First-principles data

r2SCAN+rVV10 run on planar-constrained hexagonal h-AlN with 16.7% of the cations replaced by Mg and 8.33% by Ta, zero external stress, random alloy modelled by one Al₃₆Mg₈Ta₄N₄₈ SQS (remark: the same calculation in HSE06 missed its lab check) finished: calculated energy band gap (counting any defect levels) = 1.25 eV
r2SCAN+rVV10 run on polar orthorhombic (Pca21) ZrO2 with La on 6.25% of the cation sites, Ga on 6.25% of the cation sites and compensating vacancies on 3.12% of the O sites, stress-free, one quasi-random Zr28La2Ga2O62 cell (remark: not checked against measurements; the polar phase is strongly distorted) finished: calculated energy band gap (counting any defect levels) = 3.98 eV
G0W0@r2SCAN on r2SCAN+rVV10 geometries run on ZrO₂ in space group Pca2₁ (No. 29), (001) film, εxx = εyy = -2% (remark: not checked against measurements) finished: calculated energy band gap = 5.78 eV
HSE06 on r2SCAN+rVV10 geometries run on polar o-phase of ZrO₂ (Pca2_1) with Ge substituting 6.25% of the cations and 3.12% of the O sites left vacant without charge compensation, at zero stress, one Zr₃₀Ge₂O₆₂ SQS realization, spatially uniform switching, roles of polar and spacer layers exchanged finished: calculated energy band gap (at the transition state) = 3.55 eV